Crystal & Case & Functional & Remark & Result \\
\hline
amorphous Ga2O3 & O atom (neighbours Ga at 1.87 Å (which has 5 O), Ga at 1.89 Å (5 O), Ga at 1.89 Å (4 O); 2.71 Å from the defect) at an O vacancy (charge +2; the missing O was bonded to 3 Ga; nearest metals Ga at 1.9 Å, Ga at 2.1 Å, Ga at 2.3 Å, Ga at 3.0 Å and Ga at 3.1 Å), 1 eV broadening, energy scale calibrated to ZnO's measured peak & r2SCAN with a full core hole & such values missed their lab check; a learned potential made the glass; includes a lasting rearrangement of the glass & O K-edge XANES onset energy at σ = 0.25 Mb 532.93 eV; O K-edge XAS intensity-weighted average energy (IWAE, 528–548 eV) 539.14 eV; photon energy of the 1st of 3 absorption maxima at the oxygen K edge 534.9 eV; absorption peak position E_peak at the O K edge (peak 2 of 3) 537.5 eV; position of the 3rd of 3 oxygen K-edge X-ray absorption peaks 540.9 eV \\
otherwise H-covered Si(001)-2×1, strained by +1.5% in its plane & reaction Cl* + H* → HCl(g) (recombinative desorption) at the two atoms of one dimer (Si-Cl and Si-H), 2.44 nm² cell & r2SCAN+rVV10 & this method missed its lab check on barriers; a bare dimer is flat rather than buckled in some state; no saddle was found; on this stretched face a flat dimer may be lower & reaction barrier 3.06 eV \\
β-Si3N4(0001) slab carrying 6.0 OH and 6.0 NH surface groups per nm² & tetrakis(dimethylamido)hafnium adsorbed, 1.50 nm² supercell, gas pressure 10 Pa & transition-state theory on ωB97M-V//r2SCAN+rVV10 & not checked against measurements; the slab has a lower form & log10 of the equilibrium fractional coverage of the molecular (non-dissociated) precursor state at 250 °C, ignoring its reactions -7.3 \\
a 3-layer stack of WS2 in AbA BcB CbC stacking & sites lettered from the bottom, anions in capitals & rev-vdW-DF2 & not checked against measurements & perpendicular separation of neighbouring atomic planes across the gap between layers 1 and 2 from the bottom 3.051 Å; perpendicular separation of neighbouring atomic planes across the gap between layers 2 and 3 from the bottom 3.056 Å \\